## ZrSn₂S₃Se₃ (#156)
DD-r²SCANH results
calculated Eg (direct): 1.871 eV

## Pd₃Zn₂Al (#65), on the lattice of Cu3Zn2Al
PET-OMat-S (machine-learned potential) results
remark: without LO-TO splitting
highest Γ-point phonon frequency: 338 cm-1

## Ca₃SiO (#74), +2% biaxial strain in the (001) plane
DFT (PBEsol) results
remark: without LO-TO splitting
highest Γ-point phonon frequency: 377 cm-1

## Hf₅Te (#12)
DFT-LDA results
mean density of states in a window of roughly ±0.2 eV centred on EF: 0.995 states/eV per atom

## RbLi₂OCl (#123)
r2SCAN meta-GGA results
calculated band-gap energy: 2.64 eV

## GaVO₄ (#63)
r²SCAN+D3(BJ) results
wavenumber of the lowest-lying optical phonon at the Brillouin zone centre (negative if imaginary): 157.7 cm-1
relative permittivity εr (electronic contribution, averaged over directions): 4.155
polarization-averaged long-wavelength refractive index: 2.038

## KBiSeTe (R3m)
r2SCAN meta-GGA results
calculated band-gap energy: 1.51 eV

## InTaO₄ (#65), +1.5% biaxial strain in the (001) plane
HSE06 hybrid DFT results
calculated Eg (direct): 4.027 eV
strain-induced change in total energy: 5.317 meV atom⁻¹
average in-plane stress (σxx + σyy)/2 (tensile > 0): 4.902 GPa

## AgTaW2Mo4 (P4/mmm)
EAM (force field) results
remark: without LO-TO splitting
highest Γ-point phonon frequency: 257 cm-1

## TaVCN (P63mc)
MACE-MPA-0 (machine-learned potential) results
Voigt–Reuss–Hill shear modulus: 103.8 GPa
VRH Young's modulus: 276.7 GPa
elastic modulus C11: 460.5 GPa
elastic modulus C12: 153.6 GPa
elastic modulus C13: 187.2 GPa
elastic modulus C33: 503.9 GPa

## alpha-ThSi2-type LaGe2 (I41/amd), +0.5% uniaxial strain along [001]
DFT (PBEsol) results
mean density of states in a window of roughly ±0.2 eV centred on EF: 0.384 states/eV per atom

## BaSrGe₂O₆ (#225)
WC results
calculated band-gap energy: 0.00 eV

## InAlB₂Sb₄ (#25)
PET-OMat-S (machine-learned potential) results
bulk modulus K: 61 GPa

## Si2GeSn (P3m1)
OFR2 results
mean density of states in a window of roughly ±0.2 eV centred on EF: 0.094 states/eV per atom

## HfZr₃Ge₂N₂ (#156), on the lattice of HfZr3Sn2N2
r²SCAN+rVV10 results
mean density of states in a window of roughly ±0.2 eV centred on EF: 0.410 states/eV per atom

## ordered Ge₀.₅Si₂.₅C (#25), +3.6% uniaxial strain along [100]
HISS results
remark: without LO-TO splitting
highest Γ-point phonon frequency: 706 cm-1

## Nb₆PtAg (#200)
r²SCAN+rVV10 results
enthalpy of formation: -0.13 eV per atom

## TlGeP (#156)
PET-MAD-S 1.6 (machine-learned potential) results
Voigt–Reuss–Hill shear modulus: 27.28 GPa
VRH Young's modulus: 70.53 GPa
elastic modulus C11: 93.76 GPa
elastic modulus C12: 38.03 GPa
elastic modulus C13: 31.77 GPa
elastic modulus C33: 121.6 GPa

## TaMo₄ (#87), +3.6% biaxial strain in the (001) plane, other dimensions held
EAM (force field) results
strain-induced change in total energy: 67.22 meV atom⁻¹
average in-plane stress (σxx + σyy)/2 (tensile > 0): 17.02 GPa

## SnGeSeTe (P21/m), +2% uniaxial strain along [010], other dimensions held
rVV10 results
strain-induced change in total energy: 2.205 meV atom⁻¹
uniaxial stress (tension positive): 1.155 GPa

## BaPd₂Pt₂Ag (#44)
HSE06 hybrid DFT results
mean density of states in a window of roughly ±0.2 eV centred on EF: 0.328 states/eV per atom

## HfS (I41md), -3% biaxial strain in the (001) plane, other dimensions held
r²SCAN+SOC results
strain-induced change in total energy: 41.31 meV atom⁻¹
average in-plane stress (σxx + σyy)/2 (tensile > 0): -13.85 GPa

## YPt2Al3 (P6/mmm)
DFT (PBEsol) results
remark: without LO-TO splitting
highest Γ-point phonon frequency: 472 cm-1

## YAu5 (P4/mmm)
MS2 results
enthalpy of formation: -0.39 eV per atom